ε-Fe2N-type ditungsten carbide, neutral missing C atom (v_C) (site 2 of 2), 27-atom cell by GGA-PBE => average outward displacement of the defect's nearest neighbors -0.078 Å, largest displacement magnitude among host-lattice atoms 0.085 Å
Li8SeS3 (Pm-3m), neutral missing S atom (v_S), 48-atom cell by GGA-PBE => average outward displacement of the defect's nearest neighbors 0.017 Å, largest displacement magnitude among host-lattice atoms 0.019 Å
BaAg2Se2 (I4/mmm), neutral Ag vacancy, 25-atom cell by GGA-PBE => average outward displacement of the defect's nearest neighbors -0.079 Å, largest displacement magnitude among host-lattice atoms 0.187 Å
MnCdTe2 (Cm), neutral missing Te atom (v_Te) (next to 1 Cd and 3 Mn), 32-atom cell by GGA-PBEsol => average outward displacement of the defect's nearest neighbors -0.403 Å, largest displacement magnitude among host-lattice atoms 1.281 Å
Al6NbTa (P4/mmm), neutral Nb-on-Ta antisite (Nb_Ta), 32-atom cell by GGA-PBE => average outward displacement of the defect's nearest neighbors 0.001 Å, largest displacement magnitude among host-lattice atoms 0.003 Å
NbTi2Hf3N6 (Pm), neutral missing Hf atom (v_Hf) (site 3 of 3), 24-atom cell by GGA-PBE => average outward displacement of the defect's nearest neighbors 0.072 Å, largest displacement magnitude among host-lattice atoms 0.122 Å
Ca2Pt3O8 (R-3m), neutral Ca vacancy, 26-atom cell by DFT-LDA => average outward displacement of the defect's nearest neighbors 0.093 Å, largest displacement magnitude among host-lattice atoms 0.146 Å
Mo2W2SeTe7 (Pm), neutral missing Mo atom (v_Mo) (next to 6 Te and 2 W), 24-atom cell by PBE+D3(BJ) => average outward displacement of the defect's nearest neighbors 0.031 Å, largest displacement magnitude among host-lattice atoms 0.610 Å
Al9NiFeBa (P-6m2), neutral Fe-on-Al antisite (Fe_Al) (next to 8 Al and 2 Fe), 24-atom cell by GGA-PBEsol => average outward displacement of the defect's nearest neighbors -0.042 Å, largest displacement magnitude among host-lattice atoms 0.095 Å
orthorhombic silicon diselenide (Ibam), neutral missing Se atom (v_Se), 36-atom cell by r2SCAN+D3(BJ) => average outward displacement of the defect's nearest neighbors -0.051 Å, largest displacement magnitude among host-lattice atoms 0.355 Å
MoW3Si8 (P2/m), neutral missing W atom (v_W) (site 1 of 2), 24-atom cell by GGA-PBE => average outward displacement of the defect's nearest neighbors -0.058 Å, largest displacement magnitude among host-lattice atoms 0.082 Å
AlGa2In3N6 (P3m1), neutral Ga-on-In antisite (Ga_In) (site 1 of 3), 36-atom cell by GGA-PBEsol => average outward displacement of the defect's nearest neighbors -0.160 Å, largest displacement magnitude among host-lattice atoms 0.167 Å
GaIn3As4 (Amm2), neutral missing As atom (v_As) (next to 2 Ga and 2 In), 32-atom cell by GGA-PBEsol => average outward displacement of the defect's nearest neighbors -0.037 Å, largest displacement magnitude among host-lattice atoms 0.553 Å
GaInS2 (R3m), neutral missing S atom (v_S) (next to 3 In), 28-atom cell by PBE+D3(BJ) => average outward displacement of the defect's nearest neighbors -0.271 Å, largest displacement magnitude among host-lattice atoms 0.310 Å
NbFeSe4 (P-6m2), neutral missing Fe atom (v_Fe), 24-atom cell by PBE+D3(BJ) (remark: doubtful) => average outward displacement of the defect's nearest neighbors -0.174 Å, largest displacement magnitude among host-lattice atoms 0.305 Å
Na3SbO3 (I-43m), neutral Na vacancy, 28-atom cell by GGA-PBEsol => average outward displacement of the defect's nearest neighbors 0.134 Å, largest displacement magnitude among host-lattice atoms 0.276 Å
AlBN2 (Cm), neutral B-on-Al antisite (B_Al) (4-fold site), 32-atom cell by GGA-PBE => average outward displacement of the defect's nearest neighbors -0.241 Å, largest displacement magnitude among host-lattice atoms 0.301 Å
galena (PbS) (Fm-3m), neutral Pb vacancy, 32-atom cell by r2SCAN meta-GGA => average outward displacement of the defect's nearest neighbors 0.063 Å, largest displacement magnitude among host-lattice atoms 0.080 Å
AlSc7N8 (C2/m), neutral missing N atom (v_N) (site 3 of 4), 32-atom cell by GGA-PBEsol => average outward displacement of the defect's nearest neighbors 0.072 Å, largest displacement magnitude among host-lattice atoms 0.083 Å
Ga2Al2AsPSb2 (Pm), neutral missing Sb atom (v_Sb) (site 2 of 2), 32-atom cell by GGA-PBE => average outward displacement of the defect's nearest neighbors -0.250 Å, largest displacement magnitude among host-lattice atoms 0.890 Å
AlGaAsSb (Pm), neutral Al vacancy (next to 3 As and 1 Sb), 32-atom cell by DFT-LDA => average outward displacement of the defect's nearest neighbors -0.227 Å, largest displacement magnitude among host-lattice atoms 0.569 Å
Sn4SSeTe2 (P2/m), neutral S-on-Te antisite (site 1 of 2), under -1.5% of biaxial strain in the (001) plane (on the ordered crystal's own axes), 32-atom cell by GGA-PBE => average outward displacement of the defect's nearest neighbors -0.157 Å, largest displacement magnitude among host-lattice atoms 0.175 Å
Ru2LaSi2 (I4/mmm), neutral missing Ru atom (v_Ru), 25-atom cell by GGA-PBEsol => average outward displacement of the defect's nearest neighbors -0.116 Å, largest displacement magnitude among host-lattice atoms 0.131 Å
Zr2InScN4 (R3m), neutral missing Zr atom (v_Zr) (site 2 of 2), 32-atom cell by r2SCAN meta-GGA => average outward displacement of the defect's nearest neighbors 0.116 Å, largest displacement magnitude among host-lattice atoms 0.122 Å